Computed values

Fe2ZnGa (I4/mmm); PBEsol; density of states within about 0.4 eV of the Fermi energy: 0.649 states/eV per atom; maximum spin magnetic moment on a single atom: 2.304 Bohr magnetons
VAu2 (Cmcm); optB86b-vdW; density of states within about 0.4 eV of the Fermi energy: 0.944 states/eV per atom; maximum spin magnetic moment on a single atom: 1.807 Bohr magnetons
Mo₂Se₃Te (Pm, No. 6); r2SCAN; density of states within about 0.4 eV of the Fermi energy: 0.254 states/eV per atom
FeCo₃ (Pmmn, No. 59), under 2.5 GPa; PBEsol; density of states within about 0.4 eV of the Fermi energy: 1.583 states/eV per atom; degree of spin polarisation around E_F: 2.71 %; maximum spin magnetic moment on a single atom: 2.280 Bohr magnetons
LiMgPdSn (P4222); rev-vdW-DF2; density of states within about 0.4 eV of the Fermi energy: 0.283 states/eV per atom
TaRu3O8 (R-3); HSE06; density of states within about 0.4 eV of the Fermi energy: 0.373 states/eV per atom
TiMo₃S₂Te₆ (P3m1, No. 156), under 4.5 GPa; HSE06; density of states within about 0.4 eV of the Fermi energy: 0.182 states/eV per atom
Hg₃Bi₃Te₅Se (Cm, No. 8); r2SCAN; density of states within about 0.4 eV of the Fermi energy: 0.316 states/eV per atom; ν_VRH: 0.313; polycrystalline longitudinal elastic wave velocity v_l: 2.420 km s⁻¹; transverse acoustic velocity v_T in polycrystalline form: 1.262 km s⁻¹; elastic Debye temperature θ_D: 132.7 K
MnSnSe₄ (P2/m, No. 10), 90° spiral magnetic order; rVV10; density of states within about 0.4 eV of the Fermi energy: 0.389 states/eV per atom; maximum spin magnetic moment on a single atom: 2.821 Bohr magnetons
LuMn6Se8 (Fm-3m); r2SCAN (remark: not the ground state); density of states within about 0.4 eV of the Fermi energy: 0.234 states/eV per atom; degree of spin polarisation around E_F: 36.42 %; maximum spin magnetic moment on a single atom: 4.471 Bohr magnetons
FeCo₂Ni₉ (P4/mmm, No. 123), under 4 GPa; PBEsol; density of states within about 0.4 eV of the Fermi energy: 1.234 states/eV per atom; degree of spin polarisation around E_F: -68.61 %; maximum spin magnetic moment on a single atom: 2.736 Bohr magnetons; E_MAE (easy axis > 0): -0.023 meV per atom; K_u: -0.356 MJ/m³; atomic orbital magnetic moment (most magnetic element): 0.051 Bohr magnetons
Ti₁₂CO₃N₂ (Cmm2, No. 35), under 2.5 GPa; r2SCAN+rVV10; density of states within about 0.4 eV of the Fermi energy: 0.503 states/eV per atom
HfV₈Mo₂W (P3m1, No. 156), under 5 GPa; optPBE-vdW; density of states within about 0.4 eV of the Fermi energy: 0.816 states/eV per atom
La₄GeP₂Se (P1̄, No. 2); r2SCAN; density of states within about 0.4 eV of the Fermi energy: 0.271 states/eV per atom; ΔE relative to the P2/m configuration: 7.835 meV per atom
MgCuO2 (Cmme); PBEsol+SOC; density of states within about 0.4 eV of the Fermi energy: 0.281 states/eV per atom
CoMn (P4/mmm); r2SCAN (remark: doubtful: the cell isn't fully relaxed); density of states within about 0.4 eV of the Fermi energy: 1.054 states/eV per atom; degree of spin polarisation around E_F: -66.15 %; maximum spin magnetic moment on a single atom: 3.726 Bohr magnetons